RPBE gives the (001) surface of Ag8Ge in No. 63 (remark: relaxed again to a volume 10% larger than its try's) a DFT-RPBE adsorption energy E_ads of O of 1.31 eV, a RPBE-calculated adsorption energy E_ads for OOH of 3.74 eV and a ΔE(*O) − ΔE(*OOH) (GGA-RPBE) of -2.43 eV.